{"compound": "c-BN:S (F-43m) with S_N on 3.12% of N sites, 2.7×10²¹ cm⁻³", "system": "periodically doped with neutral impurities, r2SCAN cell parameters from before doping, excluding SOC", "method": "LAK on r2SCAN geometries", "remark": "the same calculation in HSE06 missed its lab check", "rigid-band electron optical effective mass of the undoped host at equal carrier density [mₑ]": 0.450, "unscreened Drude plasma frequency of the pure host with equivalent rigid-band electron doping [eV]": 2.85}
{"compound": "1.4×10²¹ cm⁻³ Be-doped GaAlAs2 (P-4m2 host, Al-site dopant fraction 12.5%)", "system": "ordered alloy phase, periodic dopants in the neutral charge state, undoped r2SCAN lattice vectors, spin-orbit effects omitted", "method": "TASK on r2SCAN geometries", "remark": "the same calculation in HSE06 missed its lab check", "plasma effective mass of holes (undoped host, rigid bands, same carrier density) [mₑ]": 0.503, "rigid-band unscreened plasma energy of the pristine host at equal hole density [eV]": 1.94}
{"compound": "Ga-site-doped GaP (F-43m) with 3.9×10²⁰ Be atoms per cm³ (1.56% of that sublattice)", "system": "periodically doped with neutral impurities, r2SCAN cell parameters from before doping, excluding SOC", "method": "r2SCAN", "remark": "the same calculation in HSE06 missed its lab check", "plasma effective mass of holes (undoped host, rigid bands, same carrier density) [mₑ]": 0.440, "rigid-band unscreened plasma energy of the pristine host at equal hole density [eV]": 1.10}
{"compound": "2H-MoSe2 (P63/mmc) with Ti on 4.17% of the Mo sites (6.7×10²⁰ cm⁻³)", "system": "bulk layered crystal, periodic array of neutral dopants, at the undoped r2SCAN+rVV10 lattice, no spin-orbit coupling", "method": "r2SCAN on r2SCAN+rVV10 geometries", "remark": "the same calculation in HSE06 missed its lab check; the sampled k-points may miss some valleys", "optical effective mass of the undoped host with the same number of holes in a jellium background [mₑ]": 1.01, "ħω_p (unscreened, undoped host with jellium background, equal hole density) [eV]": 1.36}
{"compound": "crystalline BAs (F-43m) containing 3.12 Mg_B impurities per hundred B sites (1.1×10²¹ cm⁻³)", "system": "periodically doped with neutral impurities, r2SCAN cell parameters from before doping, excluding SOC", "method": "HSE06 on r2SCAN geometries", "remark": "this method missed its lab check", "plasma effective mass of holes (undoped host, rigid bands, same carrier density) [mₑ]": 0.352, "rigid-band unscreened plasma energy of the pristine host at equal hole density [eV]": 2.11}
{"compound": "MoS2 (2H polytype, P63/mmc) containing 7.7×10²⁰ N atoms per cm³ on 2.08% of its S lattice sites", "system": "layered bulk crystal, periodic neutral dopants, pristine r2SCAN+rVV10 cell, no SOC", "method": "r2SCAN on r2SCAN+rVV10 geometries", "remark": "the same calculation in HSE06 missed its lab check", "plasma effective mass of holes (undoped host, rigid bands, same carrier density) [mₑ]": 0.858, "rigid-band unscreened plasma energy of the pristine host at equal hole density [eV]": 1.11}
{"compound": "cubic SrTiO3 (Pm-3m) with W on 3.7% of the Ti sites (6.2×10²⁰ cm⁻³)", "system": "periodic array of neutral dopants, at the undoped r2SCAN lattice, no spin-orbit coupling", "method": "TASK on r2SCAN geometries", "remark": "the same calculation in HSE06 missed its lab check", "rigid-band electron optical effective mass of the undoped host at equal carrier density [mₑ]": 0.774, "unscreened Drude plasma frequency of the pure host with equivalent rigid-band electron doping [eV]": 1.49}
{"compound": "P-site-doped BP (F-43m) with 6.7×10²⁰ C atoms per cm³ (1.56% of that sublattice)", "system": "periodically doped with neutral impurities, r2SCAN cell parameters from before doping, excluding SOC", "method": "TASK on r2SCAN geometries", "remark": "the same calculation in HSE06 missed its lab check", "plasma effective mass of holes (undoped host, rigid bands, same carrier density) [mₑ]": 0.354, "rigid-band unscreened plasma energy of the pristine host at equal hole density [eV]": 1.62}
{"compound": "cubic BN (F-43m) with O on 1.56% of the N sites (1.3×10²¹ cm⁻³)", "system": "periodic array of neutral dopants, at the undoped r2SCAN lattice, no spin-orbit coupling", "method": "r2SCAN", "remark": "the same calculation in HSE06 missed its lab check", "rigid-band electron optical effective mass of the undoped host at equal carrier density [mₑ]": 0.417, "unscreened Drude plasma frequency of the pure host with equivalent rigid-band electron doping [eV]": 2.10}
{"compound": "Fd-3m diamond doped to a level of 2.8×10²¹/cm³ by replacing 1.56% of its C with As", "system": "periodically doped with neutral impurities, r2SCAN cell parameters from before doping, excluding SOC", "method": "HSE06 on r2SCAN geometries", "remark": "this method missed its lab check", "rigid-band electron optical effective mass of the undoped host at equal carrier density [mₑ]": 0.425, "unscreened Drude plasma frequency of the pure host with equivalent rigid-band electron doping [eV]": 3.00}
{"compound": "GaP (F-43m) with Be on 3.12% of the Ga sites (7.7×10²⁰ cm⁻³)", "system": "periodic array of neutral dopants, at the undoped r2SCAN lattice, no spin-orbit coupling", "method": "r2SCAN", "remark": "the same calculation in HSE06 missed its lab check", "plasma effective mass of holes (undoped host, rigid bands, same carrier density) [mₑ]": 0.456, "rigid-band unscreened plasma energy of the pristine host at equal hole density [eV]": 1.53}
{"compound": "Sb-site-doped AlSb (F-43m) with 2.7×10²⁰ Si atoms per cm³ (1.56% of that sublattice)", "system": "ordered neutral dopants, r2SCAN+rVV10 lattice parameters of the pristine host, spin-orbit coupling neglected", "method": "LAK on r2SCAN geometries", "remark": "the same calculation in HSE06 missed its lab check", "plasma effective mass of holes (undoped host, rigid bands, same carrier density) [mₑ]": 0.405, "rigid-band unscreened plasma energy of the pristine host at equal hole density [eV]": 0.954}
{"compound": "Al-site-doped AlAs (F-43m) with 3.4×10²⁰ Zn atoms per cm³ (1.56% of that sublattice)", "system": "periodically doped with neutral impurities, r2SCAN cell parameters from before doping, excluding SOC", "method": "r2SCAN", "remark": "the same calculation in HSE06 missed its lab check", "plasma effective mass of holes (undoped host, rigid bands, same carrier density) [mₑ]": 0.539, "rigid-band unscreened plasma energy of the pristine host at equal hole density [eV]": 0.935}
{"compound": "AlP (F-43m) with Te on 6.25% of the P sites (1.5×10²¹ cm⁻³)", "system": "periodic array of neutral dopants, at the undoped r2SCAN lattice, no spin-orbit coupling", "method": "HSE06 on r2SCAN geometries", "remark": "this method missed its lab check", "rigid-band electron optical effective mass of the undoped host at equal carrier density [mₑ]": 0.444, "unscreened Drude plasma frequency of the pure host with equivalent rigid-band electron doping [eV]": 2.17}
{"compound": "Al-site-doped AlP (F-43m) with 7.6×10²⁰ Mg atoms per cm³ (3.12% of that sublattice)", "system": "periodically doped with neutral impurities, r2SCAN cell parameters from before doping, excluding SOC", "method": "r2SCAN", "remark": "the same calculation in HSE06 missed its lab check", "plasma effective mass of holes (undoped host, rigid bands, same carrier density) [mₑ]": 0.642, "rigid-band unscreened plasma energy of the pristine host at equal hole density [eV]": 1.28}
{"compound": "P-site-doped AlP (F-43m) with 3.8×10²⁰ S atoms per cm³ (1.56% of that sublattice)", "system": "periodically doped with neutral impurities, r2SCAN cell parameters from before doping, excluding SOC", "method": "TASK on r2SCAN geometries", "remark": "the same calculation in HSE06 missed its lab check", "rigid-band electron optical effective mass of the undoped host at equal carrier density [mₑ]": 0.374, "unscreened Drude plasma frequency of the pure host with equivalent rigid-band electron doping [eV]": 1.18}
{"compound": "MoTe2 (2H polytype, P63/mmc) containing 5.4×10²⁰ Nb atoms per cm³ on 4.17% of its Mo lattice sites", "system": "layered bulk crystal, periodic neutral dopants, pristine r2SCAN+rVV10 cell, no SOC", "method": "r2SCAN on r2SCAN+rVV10 geometries", "remark": "the same calculation in HSE06 missed its lab check", "plasma effective mass of holes (undoped host, rigid bands, same carrier density) [mₑ]": 1.25, "rigid-band unscreened plasma energy of the pristine host at equal hole density [eV]": 0.774}
{"compound": "Si3Ge (P-4m2) with Sb on 0.521% of the Si sites (1.9×10²⁰ cm⁻³)", "system": "ordered alloy, periodic array of neutral dopants, site beside 2 Si and 2 Ge, at the undoped r2SCAN lattice, site symmetry mm2, no spin-orbit coupling", "method": "TASK on r2SCAN geometries", "remark": "the same calculation in HSE06 missed its lab check; another form is close in energy, and other methods may prefer it", "rigid-band electron optical effective mass of the undoped host at equal carrier density [mₑ]": 0.446, "unscreened Drude plasma frequency of the pure host with equivalent rigid-band electron doping [eV]": 0.763}
{"compound": "cubic SiC (3C, F-43m) doped with 7.6×10²⁰ cm⁻³ S (1.56% of the Si sites)", "system": "periodic dopant array, charge state q = 0, cell fixed to the undoped r2SCAN lattice, local symmetry -43m, no SOC", "method": "LAK on r2SCAN geometries", "remark": "the same calculation in HSE06 missed its lab check; another form is close in energy, and other methods may prefer it", "rigid-band electron optical effective mass of the undoped host at equal carrier density [mₑ]": 0.379, "unscreened Drude plasma frequency of the pure host with equivalent rigid-band electron doping [eV]": 2.34}
{"compound": "InAlP2 (P-4m2) doped with silicon to 3.4×10²⁰ cm⁻³ (3.12% of the indium sites)", "system": "ordered alloy phase, periodic dopants in the neutral charge state, undoped r2SCAN lattice vectors, spin-orbit effects omitted", "method": "r2SCAN", "remark": "the same calculation in HSE06 missed its lab check; the sampled k-points may miss some valleys", "optical mass of the pristine host at the same free-electron density with compensating jellium [mₑ]": 0.427, "unscreened free-carrier plasma energy of the undoped crystal with as many electrons and a uniform neutralising background [eV]": 1.05}
{"compound": "cubic BN (F-43m) with Ge on 6.25% of the B sites (5.3×10²¹ cm⁻³)", "system": "periodic array of neutral dopants, at the undoped r2SCAN lattice, no spin-orbit coupling", "method": "LAK on r2SCAN geometries", "remark": "the same calculation in HSE06 missed its lab check", "rigid-band electron optical effective mass of the undoped host at equal carrier density [mₑ]": 0.487, "unscreened Drude plasma frequency of the pure host with equivalent rigid-band electron doping [eV]": 3.88}
{"compound": "c-BN:C (F-43m) with C_N on 6.25% of N sites, 5.3×10²¹ cm⁻³", "system": "periodically doped with neutral impurities, r2SCAN cell parameters from before doping, excluding SOC", "method": "LAK on r2SCAN geometries", "remark": "the same calculation in HSE06 missed its lab check", "plasma effective mass of holes (undoped host, rigid bands, same carrier density) [mₑ]": 0.752, "rigid-band unscreened plasma energy of the pristine host at equal hole density [eV]": 3.12}
{"compound": "2H-WSe2 (P63/mmc) with P on 1% of the Se sites (3.2×10²⁰ cm⁻³)", "system": "bulk layered crystal, periodic array of neutral dopants, at the undoped r2SCAN+rVV10 lattice, no spin-orbit coupling", "method": "TASK on r2SCAN+rVV10 geometries", "remark": "the same calculation in HSE06 missed its lab check; the sampled k-points may miss some valleys", "optical effective mass of the undoped host with the same number of holes in a jellium background [mₑ]": 0.820, "ħω_p (unscreened, undoped host with jellium background, equal hole density) [eV]": 0.736}
{"compound": "crystalline BP (F-43m) containing 3.12 Sn_B impurities per hundred B sites (1.3×10²¹ cm⁻³)", "system": "periodically doped with neutral impurities, r2SCAN cell parameters from before doping, excluding SOC", "method": "r2SCAN", "remark": "the same calculation in HSE06 missed its lab check", "rigid-band electron optical effective mass of the undoped host at equal carrier density [mₑ]": 0.414, "unscreened Drude plasma frequency of the pure host with equivalent rigid-band electron doping [eV]": 2.11}